DFT results

* cubic Mo₃Nb in Fm3̄m: DFT (r2SCAN) specific surface energy of the easiest face in its most favourable termination 2.84 J m-2, work function of the most stable termination of the lowest-energy surface 4.49 eV
* (111)-oriented tetragonal Al₂CuTc surface in P4/mmm: DFT (r2SCAN) work function φ 4.8 eV
* (111)-oriented tetragonal Pt₆ZrMg surface in P4/mmm: DFT (r2SCAN) work function φ 4.7 eV
* monoclinic CdCu₂Pr₂ in C2/m: DFT (r2SCAN) K0 58 GPa
* triclinic Sc₄NiZn₃Ag₈F₂₈ in P1̄: DFT (r2SCAN) E_f -2.7 eV per atom
* PrMo2Si2C in P4/mmm: DFT (r2SCAN) K0 179 GPa
* (103)-oriented orthorhombic Sn₂NaS₃ surface in Immm: RPBE E_surf 0.1 J m-2
* triclinic Sn₁₅Zn₁₆RuAs₂₄N₈ in P1: DFT (r2SCAN) total magnetic moment per atom 0.0 Bohr magnetons per atom